ωB97M-V/SMD//B3LYP-D4 run on reaction in which H2O2 oxidizes the Si-Si bond of the silicon model cluster Si(OH)3-SiH2OH in water, extra explicit H2O: 3, etchant: 1 mol/L, reaction type: multistep oxidation (remark: this method missed its lab check) finished: electronic energy of the product complex relative to the separated reactants = -643.1 kJ/mol
harmonic transition-state theory on RPBE//rev-vdW-DF2 run on Al(CH3)3* → Al(CH3)2* + CH3* on molybdenum(110) with a preadsorbed acac layer of 2.3 acac per nm², 1.75 nm² cell, acac: acetylacetonate (remark: the layer has a lower arrangement that the search missed; may be too fast, as any rise to the separated fragments isn't counted; the reactant is unbound in this method, so this means little) finished: log10 of the forward rate constant in s⁻¹ (200 °C) = 9.4, log10 of the forward rate constant in s⁻¹ (300 °C) = 10.1, log10 of the forward rate constant in s⁻¹ (400 °C) = 10.6
PBEsol on HSE06 geometries run on cubic C in Fd-3m, no. 227, substitutional In dopant, charge +1, spin 1, about C3v symmetry, nucleus: C with 4 C at 1.50 to 1.57 Å, 1.5 Å from the atom with the most spin, mean of 6 alike finished: isotropic ¹³C hyperfine coupling a = -3.90 MHz, axial ¹³C hyperfine coupling b (A∥ = a + 2b) = 1.49 MHz, net spin on the atom (in its Voronoi cell) = 0.023 electrons
rev-vdW-DF2 run on reaction between surface-bound Zn(C2H5) and H that leaves Zn and C2H6 adsorbed on the (111) plane of platinum (remark: this method missed its lab check) finished: activation barrier from the separately adsorbed reactants = 0.89 eV
r2SCAN+rVV10 run on β-Si3N4(0001) with surface Si-H and NH densities of 6.0 and 6.0 nm⁻², etch step (*N)2(*NH)SiH + H2O(g) → (*N)2SiH(OH)···*NH2 (H2O adding across the Si-N back bond (to *NH)), 1.50 nm² supercell finished: change in the cell's outward dipole (with the products adsorbed, from the surface before the step) = -0.06 e Å
r2SCAN+rVV10//rev-vdW-DF2 run on reaction Co(acac)3* → Co(CH3C(O)CHC(CH2)O)(acac)2* + H* on Si-terminated CoSi2(111) precovered with 6.1 H per nm², 1.49 nm² cell, acac: acetylacetonate (remark: the same calculation in rev-vdW-DF2 missed its lab check on clean surfaces' barriers; it binds differently on the clean surface) finished: energy of the transition state less that on the clean surface, both relative to the gas = 0.35 eV
r2SCAN+rVV10 run on clean monoclinic ZrO2(-111), reaction ZnEt2 → ZnEt* + Et* (dissociative adsorption), 1.33 nm² surface cell finished: length of the new Zn-O bond in the product = 1.85 Å, length of the new C-Zr bond in the product = 2.30 Å
optB86b-vdW on r2SCAN geometries run on hexagonal VN in P-6m2, no. 187, Ag at an interstitial site (remark: not checked against measurements; it pushes an atom of V off its site) finished: solution energy (against bulk Ag) = 14.88 eV
rev-vdW-DF2//r2SCAN+rVV10 run on 5-fold site on the FeF3(01-12) surface, reaction Fe(hfac)2* + F* → Fe vacancy + FeF(hfac)2(g) at a top Fe atom (originally bonded to 5 F), surface unit cell of 1.33 nm² (remark: not checked against measurements; a state may be metastable; crowded by its periodic images) finished: desorption energy of the etch product = 2.19 eV
PBEsol on HSE06 geometries run on wurtzite GaN in P63mc, Fe on Ga's site next to S on N's site, charge +1, spin 5/2, about C3v symmetry, nucleus: N with 1 Fe at 1.93 Å and 3 Ga at 1.94 to 1.96 Å, 1.93 Å from the atom with the most spin, mean of 3 alike finished: isotropic ¹⁴N hyperfine coupling a = 3.12 MHz, axial ¹⁴N hyperfine coupling b (A∥ = a + 2b) = 0.85 MHz, quadrupole coupling eQVzz/h of ¹⁴N = -1.01 MHz, net spin on the atom (in its Voronoi cell) = 0.221 electrons
LAK with a full core hole on r2SCAN geometries run on amorphous In-Ga-Zn-O (In:Ga:Zn = 2:3:1), O atom (neighbours Zn at 1.96 Å (which has 4 O), In at 2.02 Å (4 O), In at 2.08 Å (5 O)), pristine structure from quench run 7, 1 eV line broadening, absolute energy scale set by the measured peak of ZnO (remark: such values missed their lab check; a learned potential made the glass) finished: peak energy of the O K-edge absorption (5th of 5 peaks) = 546.9 eV
TASK on r2SCAN geometries run on GaAlAs2 (P-4m2) with Mg on 12.5% of the Al sites (1.4×10²¹ cm⁻³), ordered alloy, periodic array of neutral dopants, at the undoped r2SCAN lattice, no spin-orbit coupling (remark: not checked against measurements) finished: band velocity relative to the undoped band's (corrected for the array's band folding, at the Fermi surface) = 0.92, spectral weight kept by the unfolded band (at the Fermi surface) = 81 %, share of the band on Mg (at the Fermi surface) = 1.2 %, share of the band on the replaced atom before doping (at the Fermi surface) = 1.0 %